Calculated properties

The reaction [C6H4N3]* + Hf(NMe2)4 → NMe2* + [C6H4N3]Hf(NMe2)3 (Hf(NMe2)4 = tetrakis(dimethylamido)hafnium) at a full inhibitor layer of benzotriazole (bound by benzotriazole + NH2* → C6H4N3* + NH3; 3.4 per nm²), less one molecule per cell, on a-Si3N4 with 4.3 NH2/nm² and 4.3 NH/nm² (1.16 nm² cell, gas at 10 Pa) was studied in transition-state theory on HSE06-D3(BJ)//r2SCAN+rVV10 (remark: not checked against measurements; from a constrained structure, not a true saddle; its edge-sharing tetrahedra may be unusually reactive; one patch of a glass that a learned potential made; the slab has a lower form; the top may be a constrained point on the way into the layer; with estimated vibrations), where its base-10 logarithm of the per-site net rate in s⁻¹ at 150 °C, assuming no competing reactions equals -17.8, its base-10 logarithm of the per-site net rate in s⁻¹ at 250 °C, assuming no competing reactions equals -15.7 and its base-10 logarithm of the per-site net rate in s⁻¹ at 350 °C, assuming no competing reactions equals -14.3.
The reaction [C5H7O2]* + MoCl5 → Cl* + [C5H7O2]MoCl4* at a full inhibitor layer of acetylacetone (enol) (bound by Hacac + OH* → C5H7O2* + H2O; 2.8 per nm²) on model of the native oxide film on cobalt, wurtzite CoO(0001) with bridging OH at a surface density of 5.7 nm⁻² (1.40 nm² cell, gas at 10 Pa) was studied in transition-state theory on r2SCAN+rVV10 (remark: not checked against measurements; from a constrained structure, not a true saddle; its electronic state is in doubt; the product can fall back, so it assumes a further step that takes 1 s; with estimated vibrations), where its base-10 logarithm of the per-site net rate in s⁻¹ at 250 °C, assuming no competing reactions equals -12.4, its base-10 logarithm of the per-site net rate in s⁻¹ at 400 °C, assuming no competing reactions equals -9.6 and its base-10 logarithm of the per-site net rate in s⁻¹ at 550 °C, assuming no competing reactions equals -7.8.
The reaction Hf(NMe2)4 → C8H23HfN4* + H* (by C-H scission; Hf(NMe2)4 = tetrakis(dimethylamido)hafnium) at a full inhibitor layer of trimethylamine (bound by NMe3 → C3H8N* + ½ H2; 3.2 per nm²), less one molecule per cell, on clean (0001) surface of ruthenium (1.57 nm² cell, gas at 10 Pa) was studied in transition-state theory on rev-vdW-DF2//r2SCAN+rVV10 (remark: not checked against measurements; assumes that the H is carried off; with estimated vibrations), where its base-10 logarithm of the per-site net rate in s⁻¹ at 150 °C, assuming no competing reactions equals -4.2, its base-10 logarithm of the per-site net rate in s⁻¹ at 250 °C, assuming no competing reactions equals -4.7 and its base-10 logarithm of the per-site net rate in s⁻¹ at 350 °C, assuming no competing reactions equals -5.0.
The reaction C3H9Si* + H2 → C3H10Si + H* at a full inhibitor layer of hexamethyldisilazane (bound by SiMe3(NHSiMe3) + H* → SiC3H9* + SiC3H11N; 0.7 per nm²) on methyl-functionalized amorphous SiO2 (model of SiOCH) with 2.8 Si-CH3/nm² and 1.4 OH/nm² (1.45 nm² cell, gas at 10 Pa) was studied in transition-state theory on HSE06-D3(BJ)//r2SCAN+rVV10 (remark: r2SCAN+rVV10 missed its lab check on layers' densities and losses; one patch of a glass that a learned potential made; the slab may have a lower form), where its base-10 logarithm of the per-site net rate in s⁻¹ at 150 °C, assuming no competing reactions equals -28.3, its base-10 logarithm of the per-site net rate in s⁻¹ at 250 °C, assuming no competing reactions equals -22.3, its base-10 logarithm of the per-site net rate in s⁻¹ at 350 °C, assuming no competing reactions equals -18.3 and its base-10 logarithm of the per-site net rate in s⁻¹ at 450 °C, assuming no competing reactions equals -15.4.
Within transition-state theory on optB88-vdW//r2SCAN+rVV10, the reaction Si3H8 → SiH(SiH3)2* + H* (opening one of the surface's Si-Si bonds) on Si(100) (2×1) reconstructed surface with every dimer atom capped by one H (1.18 nm² cell, gas at 10 Pa) (remark: r2SCAN+rVV10 missed its lab check on sticking probabilities; with estimated vibrations) is found to have a base-10 logarithm of the per-site net rate in s⁻¹ at 150 °C, assuming no competing reactions of -19.3, a base-10 logarithm of the per-site net rate in s⁻¹ at 250 °C, assuming no competing reactions of -15.5, a base-10 logarithm of the per-site net rate in s⁻¹ at 350 °C, assuming no competing reactions of -13.0 and a base-10 logarithm of the per-site net rate in s⁻¹ at 450 °C, assuming no competing reactions of -11.1.
The reaction BuPO3H2 → C4H10O3P* + H* (by C-H scission; BuPO3H2 = butylphosphonic acid) on bare Mo(110) (1.12 nm² cell, gas at 10 Pa) was studied in transition-state theory on rev-vdW-DF2//r2SCAN+rVV10 (remark: this method missed its lab check on sticking probabilities; assumes that the H is carried off; with estimated vibrations), where its base-10 logarithm of the per-site net rate in s⁻¹ at 150 °C, assuming no competing reactions equals 4.3, its base-10 logarithm of the per-site net rate in s⁻¹ at 250 °C, assuming no competing reactions equals 4.3, its base-10 logarithm of the per-site net rate in s⁻¹ at 350 °C, assuming no competing reactions equals 4.3 and its base-10 logarithm of the per-site net rate in s⁻¹ at 450 °C, assuming no competing reactions equals 4.2.
Within transition-state theory on rev-vdW-DF2//r2SCAN+rVV10, the reaction O-H* + MoO2Cl2 → O-MoO2Cl* + HCl at a full inhibitor layer of (dimethylamino)trimethylsilane (bound by SiMe3(NMe2) + H* → SiC3H9* + C2H7N; 2.5 per nm²), less one molecule per cell, on a-Si2N2O with mixed termination (1.7 NH2 + 3.4 OH + 3.4 NH per nm²) (1.18 nm² cell, gas at 10 Pa) (remark: not checked against measurements; its edge-sharing tetrahedra may be unusually reactive; one patch of a glass that a learned potential made; the slab has a lower form; with estimated vibrations) is found to have a base-10 logarithm of the per-site net rate in s⁻¹ at 250 °C, assuming no competing reactions of 2.7, a base-10 logarithm of the per-site net rate in s⁻¹ at 400 °C, assuming no competing reactions of 1.7 and a base-10 logarithm of the per-site net rate in s⁻¹ at 550 °C, assuming no competing reactions of 1.1.
The reaction APTES → C9H22NO3Si* + H* (by N-H scission, with the H going to the surface's N; APTES = (3-aminopropyl)triethoxysilane) on clean (100)-oriented TiN surface (1.16 nm² cell, gas at 10 Pa) was studied in transition-state theory on rev-vdW-DF2//r2SCAN+rVV10 (remark: this method missed its lab check on sticking probabilities; crowded by its periodic images; the product can fall back, so it assumes a further step that takes 1 s; the product is barely a minimum; with estimated vibrations), where its base-10 logarithm of the per-site net rate in s⁻¹ at 150 °C, assuming no competing reactions equals -14.1, its base-10 logarithm of the per-site net rate in s⁻¹ at 250 °C, assuming no competing reactions equals -10.9, its base-10 logarithm of the per-site net rate in s⁻¹ at 350 °C, assuming no competing reactions equals -8.8 and its base-10 logarithm of the per-site net rate in s⁻¹ at 450 °C, assuming no competing reactions equals -8.8.
Within transition-state theory on optB88-vdW//r2SCAN+rVV10, the reaction [C5H7O2]* + HfCpCl3 → Cl* + [C5H7O2]Hf(C5H5)Cl2* (HfCpCl3 = trichloro(cyclopentadienyl)hafnium) at a full inhibitor layer of acetylacetone (enol) (bound by Hacac → C5H7O2* + ½ H2; 2.7 per nm²) on clean (110) surface of tungsten (1.48 nm² cell, gas at 10 Pa) (remark: not checked against measurements; from a constrained structure, not a true saddle; the product can fall back, so it assumes a further step that takes 1 s; with estimated vibrations) is found to have a base-10 logarithm of the per-site net rate in s⁻¹ at 150 °C, assuming no competing reactions of -18.2, a base-10 logarithm of the per-site net rate in s⁻¹ at 250 °C, assuming no competing reactions of -16.1 and a base-10 logarithm of the per-site net rate in s⁻¹ at 350 °C, assuming no competing reactions of -15.9.
The reaction Hf(NMe2)4 → Hf(NMe2)3* + NMe2* (Hf(NMe2)4 = tetrakis(dimethylamido)hafnium) at a full inhibitor layer of 3-hexyne (bound by hexyne → C6H9* + ½ H2; 3.0 per nm²) on bare Pt(111) (1.67 nm² cell, gas at 10 Pa) was studied in transition-state theory on optB88-vdW//r2SCAN+rVV10 (remark: not checked against measurements; from a constrained structure, not a true saddle; the final products' energy is unknown; with estimated vibrations), where its base-10 logarithm of the per-site net rate in s⁻¹ at 150 °C, assuming no competing reactions equals -49.4, its base-10 logarithm of the per-site net rate in s⁻¹ at 250 °C, assuming no competing reactions equals -41.4 and its base-10 logarithm of the per-site net rate in s⁻¹ at 350 °C, assuming no competing reactions equals -35.9.
Within transition-state theory on optB88-vdW//r2SCAN+rVV10, the reaction O-H* + SiH3Me → O-SiH2Me* + H2 (SiH3Me = methylsilane) on a-Al2O3 with a surface OH coverage of 7.2 per nm² (1.11 nm² cell, gas at 10 Pa) (remark: r2SCAN+rVV10 missed its lab check on sticking probabilities; a higher saddle may lie on the way; includes a surface proton's move; one patch of a glass that a learned potential made; other bonds change too; the slab has a lower form) is found to have a base-10 logarithm of the per-site net rate in s⁻¹ at 150 °C, assuming no competing reactions of -4.0, a base-10 logarithm of the per-site net rate in s⁻¹ at 250 °C, assuming no competing reactions of -3.4, a base-10 logarithm of the per-site net rate in s⁻¹ at 350 °C, assuming no competing reactions of -3.0 and a base-10 logarithm of the per-site net rate in s⁻¹ at 450 °C, assuming no competing reactions of -2.7.
Within transition-state theory on optB88-vdW//r2SCAN+rVV10, the reaction O-H* + MoCl5 → O-MoCl4* + HCl on 4H-SiC(0001), with one OH on each top Si atom (0.98 nm² cell, gas at 10 Pa) (remark: r2SCAN+rVV10 missed its lab check on sticking probabilities; a higher saddle may lie on the way; on the hexagonally stacked one of this polytype's two terraces) is found to have a base-10 logarithm of the per-site net rate in s⁻¹ at 150 °C, assuming no competing reactions of -3.4, a base-10 logarithm of the per-site net rate in s⁻¹ at 250 °C, assuming no competing reactions of -3.2, a base-10 logarithm of the per-site net rate in s⁻¹ at 350 °C, assuming no competing reactions of -3.1 and a base-10 logarithm of the per-site net rate in s⁻¹ at 450 °C, assuming no competing reactions of -2.9.